DFT results

According to PBE, trigonal ZrTa$_2$S$_6$ (P$\bar{3}$1m) has a density of 5.15 g/cm³, an energy above competing phases of 37 meV/atom, a cohesive energy of 5.73 eV/atom and a states at Fermi level of 0.42 per eV per atom. At the HSE06 level, trigonal BiPoF (P$\bar{3}$m1) shows a theoretical band gap of 0.5 eV. At the r2SCAN level, triclinic SrCa$_2$TeO$_6$ (P$\bar{1}$) shows a formation energy of -2.6 eV/atom. At the PBE level, LaAuTe (P63/mmc) shows a formation energy of -1.0 eV/atom. At the r2SCAN+rVV10 level, triclinic V$_2$OF$_5$ (P1) shows a formation energy of -3.2 eV/atom. At the HSE06 level, tetragonal Cs$_2$AgCuCl$_6$ (I4/mmm) shows a theoretical least direct gap of 0.91 eV, a density of 3.66 g/cm³ and an energy above competing phases of 33 meV/atom. At the r2SCAN+rVV10 level, monoclinic Cs$_2$NaAcI$_6$ (P2$_1$/c) shows a volume of 47 Å³/atom. According to r2SCAN, monoclinic La$_3$NiSb$_6$ (C2/m) has a formation energy of -0.9 eV/atom.